polar o-ZrO2 with 6.25% of the cations replaced by Y and 1.56% of the O sites left vacant as compensation, (111) film, +2% biaxial strain, one Zr30Y2O63 SQS by r2SCAN+rVV10 -> ρ 5.818 g/cm³, effective polar optical phonon frequency 271 cm-1